Calculated properties

compound; case; method; remark; result
SnF4(001); reaction Sn* + 4 F* + 4 CH3SH(g) → Sn vacancy + Sn(SCH3)4(g) + 4 HF(g) at a top Sn atom (originally bonded to 6 F), 1.65 nm² surface cell; RPBE//r2SCAN+rVV10; r2SCAN+rVV10 missed its lab check on which materials etch; overall reaction energy per atom removed 1.17 eV
aqueous conversion of [Ca(C2H5O7P2)(H2O)6]⁻ (distorted capped trigonal prismatic, singlet, ligand bound by 1 phosphoryl O, protonated at alcohol O and phosphoryl O) to [Ca(C2H5O7P2)(H2O)5]⁻ (pentagonal bipyramidal, singlet, ligand bound by 2 phosphoryl O, protonated at alcohol O and phosphoryl O); "balanced by liquid water; ligand, in any protonation state: 1-hydroxyethane-1,1-diphosphonate"; r2SCAN-D4/SMD//B3LYP-D4 with no outer waters; not checked against measurements; standard Gibbs energy change at 25 °C -2.0 kJ/mol